{"formula": "SiMe2(NMe2)2 adsorbed on hydroxylated monoclinic HfO2(001), with 7.6 bridging OH per nm²", "case": "coverage 0.95 per nm², intact", "xc": "r2SCAN+rVV10", "remark": "not checked against measurements", "adsorption energy (negative if bound) [eV]": -1.07}
{"formula": "polar orthorhombic (Pca21) Hf0.25Zr0.75O2 with Si on 6.25% of the cation sites", "case": "stress-free, one quasi-random Zr23Hf7Si2O64 cell, uniform polarization reversal through the tetragonal structure", "xc": "HSE06 on r2SCAN+rVV10 geometries", "remark": "a more distorted form of the stress-free polar phase is lower", "calculated band gap (at the transition state) [eV]": 5.6}
{"formula": "CH₃CH(CH₃)NCH₂ adsorbate on NiAl(100), Al-terminated", "xc": "rev-vdW-DF2", "shortest bond from adsorbate C to surface Al [Å]": 2.07, "shortest bond from adsorbate N to surface Al [Å]": 1.97, "longest C-N bond length within the adsorbate [Å]": 1.51, "C-C bond length within the adsorbate [Å]": 1.53}
{"formula": "4H-SiC", "case": "C antisite on the Si site neighboring a vanadium-on-Si substitution, 4H polytype, charge -1, C1 symmetry, local vibrational mode: the 5th highest of 5 found about its light atoms, mostly of atoms other than the defect's C, in a phonon gap", "xc": "r²SCAN", "remark": "its lab check passed, but had no case like this; the defect has a further local mode, which wasn't calculated", "isotope shift of the harmonic wavenumber (¹³C in place of ¹²C at the defect's C) [cm-1]": -2.1}
{"formula": "alpha-quartz SiO₂", "sg": "P3₂21, trigonal", "case": "Zr-on-Si substitution neighboring the Cu interstitial, charge +2, spin 1/2, about C1 symmetry, nucleus: Zr with 4 O at 1.88 to 2.06 Å, part of the defect, 3.0 Å from the atom with the most spin", "xc": "r2SCAN on HSE06 geometries", "remark": "hardly checked against measurements for such a metal; the isotropic part is numerically unsure by about 3 MHz; the isotropic part lacks core polarization; in a test radical the isotropic part was over 25% off the all-electron value", "isotropic ⁹¹Zr hyperfine coupling a [MHz]": 5.03}
{"formula": "rutile (TiO₂)", "case": "Ru-on-Ti substitution, charge 0, spin 1, about D2h symmetry, nucleus: Ti with 6 O at 1.91 to 1.99 Å, 3.59 Å from the atom with the most spin, mean of 4 alike", "xc": "DD-PBE0 on HSE06 geometries", "remark": "not checked against measurements", "quadrupole coupling eQVzz/h of ⁴⁷Ti [MHz]": -17.7}
{"formula": "a-Si₄O₅N₂", "case": "reaction Si-O + HCl → Si-Cl + H-O of one molecule with one Si-O bond, scission of a representative 1.64 Å bond, with 3 O and 1 N around the attacked silicon and 2 Si subtending 117° at the leaving oxygen", "xc": "r2SCAN on r2SCAN+rVV10 geometries", "remark": "the same calculation in r2SCAN+rVV10 missed its lab check on reaction energies; a learned potential made the glass", "reaction energy (from the free gas and the empty glass, negative if favourable) [eV]": 1.54}
{"formula": "CCHCHCC on the (100) surface of rhodium", "xc": "r2SCAN+rVV10//rev-vdW-DF2", "remark": "the same calculation in rev-vdW-DF2 missed its lab check", "formation energy (against CH4(g) and H2(g)) [eV]": 5.76}
{"formula": "amorphous mixed oxide of indium, gallium and zinc in the atomic proportions 1:3:2", "case": "Ga atom (bonded to 4 O; 3.30 Å from the defect) at an O vacancy (charge +2; the missing O was bonded to 3 Ga; nearest metals Ga at 1.9 Å, Ga at 2.1 Å, Ga at 2.4 Å, Ga at 3.3 Å and Ga at 3.3 Å)", "xc": "r²SCAN", "remark": "not checked against measurements; a learned potential made the glass; includes a lasting rearrangement of the glass; without the cell's charged background, about 0.2 eV higher per unit of positive charge; with the core hole its sign may differ", "initial-state Ga 1s binding-energy shift (relative to its element's mean in the defect-free film) [eV]": 0.40, "initial-state Ga 1s binding-energy shift (relative to the same atom without the defect) [eV]": 0.14}
{"formula": "slab of Si₀.₅Ge₀.₅(100) with OH and H bonded to the Si and Ge atoms of each dimer, respectively, on alternating sides of the row", "case": "etch step (*Ge)2(*GeH)Si(OH) + HCl(g) → (*Ge)(*GeH)SiCl(OH) + *GeH (HCl breaking the Si-Ge back bond), at the Si atom initially bonded to one O (1.66 Å) and three Ge (2.38, 2.39, 2.46 Å), 2.39 Å bond cleaved, 1.22 nm² surface cell", "xc": "RPBE//r2SCAN+rVV10", "remark": "not checked against measurements; one random arrangement of the alloy", "adsorption energy before reaction (negative if bound) [eV]": -0.15, "reaction energy (from the separated reactants to the product) [eV]": 0.10}
{"formula": "uncovered (111) face of In₂O₃ in its bixbyite form", "case": "surface In atom (bonded to 5 O, and to I of the adsorbate; 1.0 Å below the adsorbate-free surface's top heavy atom) beside reacted SiH2I2 (split into H2ISi (on O) and I (on In)), adsorption density 0.56 nm⁻²", "xc": "HSE06 ΔSCF on r2SCAN+rVV10 geometries", "remark": "its lab check passed, but had no case like this; other products may be lower", "core-level In 3d5/2 binding-energy shift (relative to the substrate's own line) [eV]": 0.15}
{"formula": "amorphous In-Ga-Zn oxide (In:Ga:Zn = 5:1:3)", "case": "O atom (bonded to 2 In, 1 Ga and 1 Zn; 3.59 Å from the defect) at an O vacancy with one H 2.5 Å away (charge -1; as H on metal; the missing O was bonded to 2 In, 1 Ga and 1 Zn; the metals nearest to the vacant site are In at 1.8 Å, In at 1.9 Å, In at 2.7 Å, In at 3.3 Å and Ga at 3.6 Å)", "xc": "r²SCAN", "remark": "not checked against measurements; a learned potential made the glass; it may ionize in a larger cell; metals trap two of the electrons, and in HSE06 such forms are almost never as stable as charge +1; without the cell's charged background, about 0.2 eV higher per unit of positive charge; with the core hole its sign may differ", "initial-state O 1s binding-energy shift (relative to its element's mean in the defect-free film) [eV]": 0.35, "initial-state O 1s binding-energy shift (relative to the same atom without the defect) [eV]": -0.06}
{"formula": "bare Ta(110)", "case": "surface Ta atom (bonded to 10 Ta, and to 2 Cl of the adsorbate; 0.1 Å above the adsorbate-free surface's top heavy atom) beside the adsorbed product of the step HfCl4 → HfCl3* + Cl*, coverage 0.81 per nm²", "xc": "r2SCAN ΔSCF on r2SCAN+rVV10 geometries", "remark": "its lab check passed, but had no case like this; the product may have lower forms", "core-level Ta 4f7/2 binding energy (from the Fermi level, calibrated to one measured line) [eV]": 22.31, "core-level Ta 4f7/2 binding-energy shift (relative to the substrate's own line) [eV]": 0.74, "initial-state part of the Ta 4f7/2 shift (relative to the substrate's own line) [eV]": 0.87, "final-state (screening) part of the Ta 4f7/2 shift (relative to the substrate's own line) [eV]": -0.13}
{"formula": "amorphous InGaZnO₄", "case": "Ga atom (neighbours O at 1.88, 1.92, 1.97 and 2.05 Å; H at 1.63 Å; nearest metal Zn at 2.97 Å; 1.63 Å from the defect) at an O vacancy with one H 4.1 Å away (charge -1; as H on metal; the missing O was bonded to 2 Ga and 1 Zn; the metals nearest to the vacant site are In at 2.0 Å, In at 2.1 Å, In at 2.4 Å, Ga at 2.8 Å and Ga at 3.5 Å)", "xc": "r²SCAN", "remark": "such values missed their lab check; a learned potential made the glass; it may ionize in a larger cell; metals trap two of the electrons, and in HSE06 such forms are almost never as stable as charge +1", "quadrupole coupling C_Q of ⁷¹Ga [MHz]": -25.5, "field-gradient asymmetry η": 0.30}
{"formula": "amorphous In-Zn oxide (In:Zn = 5:1)", "case": "In atom (neighbours O at 2.10, 2.17, 2.20 and 2.23 Å; H at 1.75 Å; nearest metal In at 3.02 Å; 1.75 Å from the defect) at an O vacancy holding one H (charge -1; as H on metal; the missing O was bonded to 4 In; nearest metals In at 1.9 Å, In at 2.0 Å, In at 2.3 Å, In at 2.9 Å and Zn at 3.7 Å)", "xc": "HSE06 on r2SCAN geometries", "remark": "such values missed their lab check, which had only other elements; a learned potential made the glass; it may ionize in a larger cell; metals trap two of the electrons, and in HSE06 such forms are almost never as stable as charge +1", "quadrupole coupling C_Q of ¹¹⁵In [MHz]": -425, "field-gradient asymmetry η": 0.31}
{"formula": "gaseous RuH(hfac)(CO)2", "case": "name: dicarbonyl(hexafluoroacetylacetonato)hydridoruthenium", "xc": "binary-encounter-Bethe (BEB) theory on G0W0 levels//ωB97X-D3(BJ)", "remark": "not checked against measurements", "total electron-impact ionization cross section at 10 eV [Å²]": 0.0639, "total electron-impact ionization cross section at 12 eV [Å²]": 0.775, "total electron-impact ionization cross section at 15 eV [Å²]": 2.29, "total electron-impact ionization cross section at 20 eV [Å²]": 6.72, "total electron-impact ionization cross section at 30 eV [Å²]": 15.7, "total electron-impact ionization cross section at 50 eV [Å²]": 24.9}
{"formula": "amorphous mixed oxide of indium, gallium and zinc in the atomic proportions 3:1:1", "case": "In atom (bonded to 5 O; to 6 O without the defect; 2.63 Å from the defect) at an O vacancy holding two H (charge +2; as one H on metal and a hydroxyl; the missing O was bonded to 4 In; nearest metals In at 2.1 Å, In at 2.5 Å, In at 2.6 Å, In at 3.1 Å and In at 3.7 Å)", "xc": "r²SCAN", "remark": "such values missed their lab check, which had only other elements; a learned potential made the glass", "quadrupole coupling C_Q of ¹¹⁵In [MHz]": 129, "field-gradient asymmetry η": 0.38}
{"formula": "monoclinic ZrO2", "sg": "P21/c", "case": "C on O's site next to Hf on Zr's site, charge -1, spin 1/2, on the O site with 4 Zr at a mean 2.21 Å, about C1 symmetry, nucleus: C with 3 Zr at 2.17 to 2.27 Å and 1 Hf at 2.23 Å, part of the defect and with the most spin", "xc": "PBEsol on HSE06 geometries", "remark": "this charge is never the stable one", "isotropic ¹³C hyperfine coupling a [MHz]": 30.3, "axial ¹³C hyperfine coupling b (A∥ = a + 2b) [MHz]": 52.9, "net spin on the atom (in its Voronoi cell) [electrons]": 0.637}
{"formula": "isolated Ga adatom on Cl-terminated Si(100)-(2×1) (one Cl per dimer atom)", "xc": "transition-state theory on rev-vdW-DF2 with r2SCAN+rVV10's prefactor", "remark": "the same calculation in r2SCAN+rVV10 missed its lab check on barriers", "rate per path of hopping in the easiest direction (25 °C) [s⁻¹]": 2e+06, "rate per path of hopping in the easiest direction (100 °C) [s⁻¹]": 2.7e+07, "rate per path of hopping in the easiest direction (250 °C) [s⁻¹]": 5.4e+08, "rate per path of hopping in the easiest direction (400 °C) [s⁻¹]": 2.8e+09}
{"formula": "surface step Si₃H₈(ads) → SiH₃SiH₂(ads) + SiH₃(ads) on Co/Si-terminated CoSi(100) with a preadsorbed CO coverage of 3.4 nm⁻²", "case": "1.17 nm² of surface per periodic cell", "xc": "harmonic transition-state theory on rev-vdW-DF2", "remark": "this method missed its lab check on clean surfaces' barriers; the barrier may be too low, as DFT didn't follow the whole path", "log10 of the backward rate constant in s⁻¹ (300 °C, per site at unit coverages)": -5.6, "log10 of the reaction probability per collision from the gas (300 °C, if the layer doesn't block it)": 0.0}
{"formula": "the reaction SiIN(C(CH3)(NCH3))(CH3)* → SiN(C(CH3)(NCH3))(CH3)* + I* on Sc/Si-terminated ScSi(010) (axes c < a < b)", "xc": "harmonic transition-state theory on RPBE//rev-vdW-DF2", "log10 of the forward rate constant in s⁻¹ (200 °C)": 12.5, "log10 of the forward rate constant in s⁻¹ (300 °C)": 12.5, "log10 of the forward rate constant in s⁻¹ (400 °C)": 12.4, "log10 of the backward rate constant in s⁻¹ (300 °C, per site at unit coverages)": -2.1}
{"formula": "gaseous SnMe3(OSiH3)", "case": "name: trimethyl(siloxo)tin", "xc": "G0W0@ωB97X-D3(BJ)//ωB97X-D3(BJ)", "remark": "not checked against measurements", "binding energy of occupied level 2 (counted from the highest, with levels of like energy grouped) [eV]": 10.4, "binding energy of occupied level 3 (counted from the highest, with levels of like energy grouped) [eV]": 11.2, "binding energy of occupied level 4 (counted from the highest, with levels of like energy grouped) [eV]": 12.9, "binding energy of occupied level 5 (counted from the highest, with levels of like energy grouped) [eV]": 13.1, "binding energy of occupied level 6 (counted from the highest, with levels of like energy grouped) [eV]": 14.2, "binding energy of occupied level 7 (counted from the highest, with levels of like energy grouped) [eV]": 14.5}
{"formula": "2H-WS₂", "case": "H interstitial, spin state with total moment 0 μB for defect charge +1 and 1 μB for defect charge 0, metastable form of the defect at charge +1", "xc": "HISS", "remark": "one vibration describes it poorly; from an extrapolated curve; such barriers missed their lab check, and real ones can be far lower", "classical capture barrier from the configuration-coordinate curves (electron capture at charge +1) [eV]": 0.02, "Marcus capture barrier (electron capture at charge +1) [eV]": 0.01, "Marcus capture barrier (hole capture at charge 0) [eV]": 0.02}
{"formula": "gas-phase dissociation Sc(NH2)(NEtMe)2 → Sc(NH2)(NEtMe) + NEtMe", "xc": "PBE0-D3(BJ)//ωB97X-D3(BJ)", "remark": "not checked against measurements", "bond dissociation energy at 0 K [eV]": 3.56}
{"formula": "HfN", "sg": "Fm3̄m, cubic", "case": "interstitial P diffusion, in its equilibrium configuration P kicks out a host N atom and occupies its site", "xc": "r²SCAN", "remark": "not checked against measurements; the small cell strains the interstitial, raising its energy; the small cell strains the saddle, raising its energy", "migration barrier for diffusion in three dimensions (without zero-point energy) [eV]": 3.21, "migration barrier for diffusion in three dimensions (with zero-point energy) [eV]": 3.18}
{"formula": "VN", "sg": "P6̄m2, hexagonal", "case": "Ga solute, element-rich limits at μ_i = μ_i(pure element) or where a vacancy formation energy reaches zero, other compounds neglected", "xc": "optB86b-vdW on r2SCAN geometries", "remark": "the same calculation in r2SCAN missed its lab check; this route is in doubt", "equilibrium activation energy of diffusion by V vacancies, from its most stable site (V-rich) [eV]": 6.79, "equilibrium activation energy of diffusion by N vacancies, from its most stable site (V-rich) [eV]": 5.13, "equilibrium activation energy of diffusion by V vacancies, from its most stable site (N-rich) [eV]": 4.06, "equilibrium activation energy of diffusion by N vacancies, from its most stable site (N-rich) [eV]": 13.34}
{"formula": "Hf₀.₂₅Zr₀.₇₅O₂ + 6.25 at.% Al (cation basis), orthorhombic Pbca, antipolar, with 1.56% of O sites empty to balance the dopant charge", "case": "relaxed lattice parameters and positions (zero stress), one Zr₂₃Hf₇Al₂O₆₃ SQS, no configurational averaging", "xc": "GGA-PBEsol", "remark": "not checked against measurements", "shortest edge of the pseudocubic cell [Å]": 5.001, "middle edge of the pseudocubic cell [Å]": 5.059, "longest edge of the pseudocubic cell [Å]": 5.212}
{"formula": "gaseous HfHF3", "case": "name: trifluorohydridohafnium", "xc": "binary-encounter-Bethe (BEB) theory on G0W0 levels//ωB97X-D3(BJ)", "remark": "not checked against measurements", "peak total electron-impact ionization cross section [Å²]": 7.66, "electron energy at the peak of the ionization cross section [eV]": 104}
{"formula": "alpha-Al₂O₃", "case": "Ca-on-Al substitution neighboring a F-on-O substitution, charge 0, atom: F with 3 Al at 1.83 to 2.17 Å, 1 Ca at 2.09 Å and 1 O at 2.34 Å, part of the defect", "xc": "HSE06 ΔSCF on r2SCAN geometries", "remark": "such values missed their lab check, which had only other elements", "core-level F 1s binding-energy shift (relative to F on O's site at charge +1) [eV]": -0.32}
{"formula": "interstitial Sn in amorphous Ru₈₀P₂₀", "case": "geometry-optimized from the largest cavities, site average", "xc": "RPBE on r2SCAN geometries", "remark": "the same calculation in r2SCAN missed its lab check; a learned potential made the glass; single hops understate the barrier to diffusion", "barrier of the easiest single hop [eV]": 1.69}
{"formula": "amorphous In-Ga oxide (In:Ga = 1:5)", "case": "Ga atom (bonded to 4 O at 1.79 to 1.91 Å) (the higher in coupling of 2 such), defect-free, quenched sample 4", "xc": "r2SCAN with semicore states", "remark": "such values missed their lab check; a learned potential made the glass", "quadrupole coupling C_Q of ⁷¹Ga [MHz]": 30.2}
{"formula": "TiN/Al₀.₆₇Sc₀.₃₃N/TiN stack in short circuit ((0001)-oriented wurtzite film, Ti-terminated (111) electrodes)", "case": "8 cation planes thick, ordered alloy with zigzag chains of the rarer cation, rock-salt TiN strained to fit the film, single domain, with Ga in place of all the outermost cations at its top interface, polarized away from the top interface", "xc": "r2SCAN+rVV10", "remark": "the same calculation in HSE06 missed its lab check; the electrode is strained by up to 5.6%; an interface reacted; carriers spilled into the film in r2SCAN+rVV10, so barriers and fields reflect a pinned band edge, not the interface", "electron barrier (interface that the polarization points away from) [eV]": -0.76, "electron barrier (interface that the polarization points toward) [eV]": 1.87, "hole barrier (interface that the polarization points away from) [eV]": 4.36, "hole barrier (interface that the polarization points toward) [eV]": 1.73}